DFT results

Task: estimate the DFT-HSE06 result for the tetragonal Cs3MgH5 (100) surface in I4/mcm, #140 (top layer Cs, then 2 H, from the bulk band edges).
Answer: electron affinity (EA) 0.1 eV